{"compound": "monoclinic Tl3CuBr6", "space_group": "P2_1/c", "method": "HSE", "calculated smallest valence-to-conduction band separation at the same k-point [eV]": 0.42}
{"compound": "Ba2CuS3", "space_group": "Immm", "method": "r²SCAN", "theoretical density [g/cm^3]": 4.46, "energy above the convex hull of competing phases [meV/atom]": 41, "cohesive energy (E_coh) [eV per atom]": 4.48, "D(EF) [per eV per atom]": 0.11}